Simulation summary

MgZn3Se4 (space group P-43m, No. 215), nickel at an interstitial site, ordered phase of the alloy by r²SCAN with HSE06 band edges (remark: a lower state may be missing) => zero-phonon line (ZPL) for hole capture at q = 0 1.51 eV, lattice relaxation energy for hole capture by the 0 charge state 0.32 eV, average phonon energy for hole capture in charge state 0 25 meV, lower bound on the Huang–Rhys factor S for hole capture in charge state 0 12.8, classical barrier height Eb for nonradiative h⁺ capture at q = 0 1.11 eV, 300 K emission peak width (FWHM) for capture of a VBM hole by the 0 charge state 0.31 eV
Al8SbAs7 (space group F-43m, No. 216), silicon at an interstitial site, ordered phase of the alloy by r²SCAN with HSE06 band edges (remark: a lower state may be missing; a charge may not be stable) => zero-phonon line (ZPL) for hole capture at q = +1 1.10 eV
luzonite-type Ga3AlAs4, ruthenium at an interstitial site, ordered phase of the alloy by r²SCAN with HSE06 band edges (remark: a lower state may be missing) => no-phonon line energy for electron trapping by the defect in charge state +1 1.00 eV, relaxation energy E_rel (electron capture, initial charge +1) 0.16 eV, average phonon energy for electron capture in charge state +1 24 meV, lower bound on the Huang–Rhys factor S for electron capture in charge state +1 6.6, classical activation energy for non-radiative electron capture by a centre of charge +1 1.09 eV, 300 K emission peak width (FWHM) for capture of a CBM electron by the +1 charge state 0.22 eV
B-niobium(V) oxide (space group C2/c, No. 15), nickel at an interstitial site by DFT-HSE06 (remark: a lower state may be missing; a charge may not be stable; this method missed its lab check on levels) => no-phonon line energy for electron trapping by the defect in charge state +3 3.04 eV, relaxation energy E_rel (electron capture, initial charge +3) 1.21 eV, average phonon energy for electron capture in charge state +3 77 meV, lower bound on the Huang–Rhys factor S for electron capture in charge state +3 15.8, classical activation energy for non-radiative electron capture by a centre of charge +3 0.68 eV, emission maximum assuming radiative electron capture by a center of charge +3 1.82 eV
zirconium silicate (ZrSiO4) (space group I4_1/amd, No. 141), cadmium incorporated on the zirconium sublattice by r²SCAN with HSE06 band edges + a polaron self-interaction correction (remark: a charge may not be stable) => no-phonon line energy for electron trapping by the defect in charge state -1 5.02 eV, relaxation energy E_rel (electron capture, initial charge -1) 1.06 eV, average phonon energy for electron capture in charge state -1 74 meV, lower bound on the Huang–Rhys factor S for electron capture in charge state -1 14.4, classical activation energy for non-radiative electron capture by a centre of charge -1 3.69 eV, 300 K emission peak width (FWHM) for capture of a CBM electron by the -1 charge state 0.70 eV
In3AlAs4 (space group P-43m, No. 215), platinum incorporated on the indium sublattice, ordered phase of the alloy by DD-RSH-CAM => zero-phonon line (ZPL) for hole capture at q = -1 0.65 eV
InAl3As4 (space group P-43m), H on As's site, an ordered alloy by r²SCAN with HSE06 band edges => no-phonon line energy for electron trapping by the defect in charge state +2 1.19 eV, relaxation energy E_rel (electron capture, initial charge +2) 0.48 eV, 300 K emission peak width (FWHM) for capture of a CBM electron by the +2 charge state 0.41 eV
ferroelectric lithium tantalate (space group R3c, No. 161), bismuth incorporated on the tantalum sublattice by r²SCAN with HSE06 band edges => zero-phonon line (ZPL) for hole capture at q = -2 2.79 eV, lattice relaxation energy for hole capture by the -2 charge state 0.87 eV, average phonon energy for hole capture in charge state -2 80 meV, lower bound on the Huang–Rhys factor S for hole capture in charge state -2 10.9, classical barrier height Eb for nonradiative h⁺ capture at q = -2 1.06 eV, 300 K emission peak width (FWHM) for capture of a VBM hole by the -2 charge state 0.65 eV
GaAl3P4 (space group P-43m, No. 215), nickel incorporated on the gallium sublattice, ordered phase of the alloy by DD-RSH-CAM (remark: this method missed its lab check on levels) => no-phonon line energy for electron trapping by the defect in charge state 0 2.10 eV, relaxation energy E_rel (electron capture, initial charge 0) 0.18 eV, average phonon energy for electron capture in charge state 0 43 meV, lower bound on the Huang–Rhys factor S for electron capture in charge state 0 4.1, classical activation energy for non-radiative electron capture by a centre of charge 0 5.29 eV, emission maximum assuming radiative electron capture by a center of charge 0 1.92 eV
HZO (HfZrO4) (space group Cmmm, No. 65), cerium incorporated on the zirconium sublattice by r²SCAN with HSE06 band edges (remark: not checked against measurements) => zero-phonon line (ZPL) for hole capture at q = -1 3.58 eV, lattice relaxation energy for hole capture by the -1 charge state 1.02 eV, average phonon energy for hole capture in charge state -1 77 meV, lower bound on the Huang–Rhys factor S for hole capture in charge state -1 13.3, classical barrier height Eb for nonradiative h⁺ capture at q = -1 1.60 eV, 300 K emission peak width (FWHM) for capture of a VBM hole by the -1 charge state 0.69 eV
MgZnSe2 (space group P-4m2, No. 115), palladium incorporated on the zinc sublattice, ordered phase of the alloy by DFT-HSE06 => zero-phonon line (ZPL) for hole capture at q = -1 1.55 eV, lattice relaxation energy for hole capture by the -1 charge state 0.34 eV, average phonon energy for hole capture in charge state -1 27 meV, lower bound on the Huang–Rhys factor S for hole capture in charge state -1 12.4, classical barrier height Eb for nonradiative h⁺ capture at q = -1 1.09 eV, Eem (radiative h⁺ capture, initial charge -1) 1.22 eV
zinc-blende boron nitride, palladium at an interstitial site by r²SCAN with HSE06 band edges (remark: a lower state may be missing; an unsure finite-size correction) => no-phonon line energy for electron trapping by the defect in charge state +2 3.00 eV, relaxation energy E_rel (electron capture, initial charge +2) 0.75 eV, average phonon energy for electron capture in charge state +2 92 meV, classical activation energy for non-radiative electron capture by a centre of charge +2 1.69 eV, 300 K emission peak width (FWHM) for capture of a CBM electron by the +2 charge state 0.64 eV